r²SCAN+rVV10 predicts that the Pt₂MnSc (100) surface (I4/mmm) (4.1 Å film) has a vacuum work function of 4.11 eV.
GGA-PBEsol gives the (110) surface of WRu3Al2 (P4/mmm) (8.5 Å film) a vacuum work function of 4.91 eV.
r²SCAN gives the Cu₂Mg₂Ca (100) surface (I4/mmm) (4.2 Å film) (remark: doubtful) a vacuum work function of 3.34 eV.
GGA-PBEsol gives the Ni₈P (100) surface (I4/mmm) (10.9 Å film) a vacuum work function of 4.68 eV.
HSE gives As on the O site (As(O)) in a sheet of GeO (6.25% As) a vacuum work function of 5.20 eV.
HSE predicts that a (110) film of Sc2PtPd (about 9 Å thick, with Ru for the outermost Pd) has a vacuum work function of 3.93 eV.
r²SCAN+D3(BJ) predicts that the Pd₃Mg₂Sb (112̄0) surface (P3̄m1) (6.8 Å film) has a vacuum work function of 4.36 eV.
HSE12s gives the (100) surface of Co3PtPd2 (C2/m) (5.5 Å film) a vacuum work function of 4.20 eV.
HISS predicts that the Al₂Cu₄Y (101) surface (I4/mmm) (4.0 Å film) has a vacuum work function of 4.62 eV.
AM05 predicts that the Pt₅Ti (100) surface (Cmmm) (3.9 Å film) has a vacuum work function of 5.16 eV.
DFT-LDA gives the Sn₄Zn₂Sr₃ (110) surface (C2/m) (8.7 Å film) (remark: doubtful) a vacuum work function of 2.93 eV.
GGA-PBEsol gives the AlPt₂ (100) surface (Pnma) (10.8 Å film) a vacuum work function of 4.74 eV.
HSE gives the (101) surface of IrNiSn4 (P4/mmm) (10.9 Å film) (remark: doubtful) a vacuum work function of 4.33 eV.
GGA-PBEsol gives the AgFrF₅ (100) surface (C2/m) (8.9 Å film) a vacuum work function of 8.46 eV.
r²SCAN gives a film with its surfaces parallel to the (110) planes of Ir₄Cr (about 8 Å thick ({210} on the underlying cubic axes)) (remark: doubtful) a vacuum work function of 5.09 eV.
TM gives the GaMg (001) surface (Cmcm) (10.3 Å film) a vacuum work function of 4.16 eV.